Computed values

the reaction AlH* → Al* + H* on the Al/Ru-terminated RuAl(110) surface was studied in rev-vdW-DF2, where its Al-H distance in the transition state (breaking bond) equals 2.25 Å, its magnitude of the transition state's imaginary frequency (rigid slab) equals 377 cm-1 and its net Bader charge on the adsorbate in the transition state equals 0.82 e.